{"compound": "the gas-phase dissociation LiI → Li + I", "method": "PBE0-D3(BJ)//ωB97X-D3(BJ)", "remark": "not checked against measurements", "BDE(0 K) [eV]": 3.40}
{"compound": "vapor-phase RhBr(CO) splitting into neutral RhBr and CO fragments", "method": "B2GP-PLYP-D3(BJ)//ωB97X-D3(BJ)", "remark": "not checked against measurements", "BDE(0 K) [eV]": 1.94}
{"compound": "vapor-phase Fe(CO)4(NH3) splitting into neutral Fe(CO)4 and NH3 fragments", "method": "PBE0-D3(BJ)//ωB97X-D3(BJ)", "remark": "not checked against measurements; the double hybrid and the other functionals disagree; a ground state's spin is unsure", "BDE(0 K) [eV]": 0.91}
{"compound": "gas-phase dissociation Zr(NEtMe)2 → Zr(NEtMe) + NEtMe", "method": "r2SCAN-D4//ωB97X-D3(BJ)", "remark": "not checked against measurements; a ground state's spin is unsure", "BDE(0 K) [eV]": 3.84}
{"compound": "the gas-phase dissociation CrOF → CrF + O", "method": "B2GP-PLYP-D3(BJ)//ωB97X-D3(BJ)", "remark": "not checked against measurements; spin-contaminated", "BDE(0 K) [eV]": 4.86}
{"compound": "reaction In(OH2)(g) → In(g) + H2O(g)", "method": "CCSD(T)//ωB97X-D3(BJ)", "remark": "not checked against measurements", "BDE(0 K) [eV]": 0.10}
{"compound": "gas-phase dissociation HfCp(NMe2) → Hf(NMe2) + Cp", "method": "PBE0-D3(BJ)//ωB97X-D3(BJ)", "remark": "not checked against measurements", "BDE(0 K) [eV]": 4.16}
{"compound": "vapor-phase CF3COOH splitting into neutral CF3 and HOCO fragments", "system": "parent molecule: trifluoroacetic acid", "method": "r2SCAN-D4//ωB97X-D3(BJ)", "remark": "not checked against measurements", "BDE(0 K) [eV]": 3.58}
{"compound": "gas-phase dissociation ZnCl2(PMe3) → ZnCl2 + PMe3", "method": "B2GP-PLYP-D3(BJ)//ωB97X-D3(BJ)", "remark": "not checked against measurements", "BDE(0 K) [eV]": 1.11}
{"compound": "vapor-phase C7F8 splitting into neutral C6F5 and CF3 fragments", "system": "parent molecule: octafluorotoluene", "method": "PBE0-D3(BJ)//ωB97X-D3(BJ)", "remark": "not checked against measurements", "BDE(0 K) [eV]": 4.41}
{"compound": "the gas-phase dissociation GaH2(OH) → GaH2 + OH", "method": "B2GP-PLYP-D3(BJ)//ωB97X-D3(BJ)", "remark": "not checked against measurements", "BDE(0 K) [eV]": 4.62}
{"compound": "vapor-phase SiH2(NSi2H6) splitting into neutral SiH2 and NSi2H6 fragments", "method": "r2SCAN-D4//ωB97X-D3(BJ)", "remark": "not checked against measurements", "BDE(0 K) [eV]": 3.83}
{"compound": "gas-phase dissociation Ti(MeCp)Cl3 → Ti(MeCp)Cl2 + Cl", "method": "B2GP-PLYP-D3(BJ)//ωB97X-D3(BJ)", "remark": "not checked against measurements", "BDE(0 K) [eV]": 3.89}
{"compound": "vapor-phase Pt(PF3)3 splitting into neutral Pt(PF3)2 and PF3 fragments", "method": "B2GP-PLYP-D3(BJ)//ωB97X-D3(BJ)", "remark": "not checked against measurements", "BDE(0 K) [eV]": 1.42}
{"compound": "vapor-phase Te(NH2)2 splitting into neutral Te(NH2) and NH2 fragments", "method": "ωB97M-V//ωB97X-D3(BJ)", "remark": "not checked against measurements", "BDE(0 K) [eV]": 2.29}
{"compound": "Br atom loss from gaseous MoOBr2 to form MoOBr", "method": "r2SCAN-D4//ωB97X-D3(BJ)", "remark": "not checked against measurements", "BDE(0 K) [eV]": 3.88}
{"compound": "vapor-phase VO(OH) splitting into neutral VO and OH fragments", "method": "PBE0-D3(BJ)//ωB97X-D3(BJ)", "remark": "not checked against measurements", "BDE(0 K) [eV]": 4.26}
{"compound": "the gas-phase dissociation HfI4 → HfI3 + I", "method": "PBE0-D3(BJ)//ωB97X-D3(BJ)", "remark": "not checked against measurements", "BDE(0 K) [eV]": 3.73}
{"compound": "gas-phase dissociation SiH2(NMe2) → SiH(NMe2) + H", "method": "CCSD(T)//ωB97X-D3(BJ)", "remark": "not checked against measurements", "BDE(0 K) [eV]": 2.10}
{"compound": "gas-phase dissociation GaCl2(OMe) → GaCl(OMe) + Cl", "method": "PBE0-D3(BJ)//ωB97X-D3(BJ)", "remark": "not checked against measurements", "BDE(0 K) [eV]": 4.13}
{"compound": "gas-phase dissociation IrCp → Ir + Cp", "method": "ωB97M-V//ωB97X-D3(BJ)", "remark": "not checked against measurements; includes a large, rough spin-orbit shift", "BDE(0 K) [eV]": 2.90}
{"compound": "vapor-phase SiH2(CF3) splitting into neutral SiH2 and CF3 fragments", "method": "r2SCAN-D4//ωB97X-D3(BJ)", "remark": "not checked against measurements", "BDE(0 K) [eV]": 2.76}
{"compound": "the gas-phase dissociation TaF2(NH2) → TaF(NH2) + F", "method": "ωB97M-V//ωB97X-D3(BJ)", "remark": "not checked against measurements; a ground state's spin is unsure", "BDE(0 K) [eV]": 6.52}
{"compound": "F atom loss from gaseous CuF2 to form CuF", "method": "r2SCAN-D4//ωB97X-D3(BJ)", "remark": "not checked against measurements", "BDE(0 K) [eV]": 4.03}
{"compound": "the gas-phase dissociation BOF → BO + F", "method": "ωB97M-V//ωB97X-D3(BJ)", "remark": "not checked against measurements", "BDE(0 K) [eV]": 6.98}
{"compound": "gas-phase dissociation Hf(MeCp)Me(OMe) → Hf(MeCp)Me + OCH3", "method": "r2SCAN-D4//ωB97X-D3(BJ)", "remark": "not checked against measurements", "BDE(0 K) [eV]": 5.22}
{"compound": "gas-phase dissociation ZnCp → Zn + Cp", "method": "r2SCAN-D4//ωB97X-D3(BJ)", "remark": "not checked against measurements", "BDE(0 K) [eV]": 0.77}
{"compound": "gas-phase dissociation Zr(vinyl)Cl3 → ZrCl3 + C2H3", "method": "CCSD(T)//ωB97X-D3(BJ)", "remark": "not checked against measurements", "BDE(0 K) [eV]": 3.40}
{"compound": "O atom loss from gaseous CCl3O to form CCl3", "system": "parent molecule: trichloromethoxy radical", "method": "PBE0-D3(BJ)//ωB97X-D3(BJ)", "remark": "not checked against measurements", "BDE(0 K) [eV]": 3.62}
{"compound": "Cl atom loss from gaseous CHClI2 to form CHI2", "method": "CCSD(T)//ωB97X-D3(BJ)", "remark": "not checked against measurements", "BDE(0 K) [eV]": 3.06}
{"compound": "gas-phase dissociation MoCpBr2 → MoCpBr + Br", "method": "B2GP-PLYP-D3(BJ)//ωB97X-D3(BJ)", "remark": "not checked against measurements", "BDE(0 K) [eV]": 3.30}
{"compound": "gas-phase dissociation Mo(PMe3)2 → Mo(PMe3) + PMe3", "method": "ωB97M-V//ωB97X-D3(BJ)", "remark": "not checked against measurements; a ground state's spin is unsure", "BDE(0 K) [eV]": 1.09}